Simulation summary

When an O vacancy with added 2 F near the interface of amorphous HfO2 on amorphous InGaZnO4 (2.4 Å into the amorphous InGaZnO4 from interface 1) is calculated with DFT-r2SCAN (remark: one site in one model; includes a wider rearrangement of the stack; a lower structure may be missing; not checked against measurements), the binding energy of 2 F atoms relative to separate interstitials 5.0 Å into amorphous InGaZnO₄ (positive if bound), Fermi level at the amorphous InGaZnO₄ valence-band edge is 1.85 eV, the binding energy relative to 2 separated F interstitials 5.0 Å deep in amorphous InGaZnO₄ (positive for binding), with the Fermi level at the a-InGaZnO₄ midgap is 1.85 eV and the E_b (positive = bound) vs. 2 isolated interstitial F atoms 5.0 Å into a-InGaZnO₄, E_F at the CBM of a-InGaZnO₄ is 1.85 eV.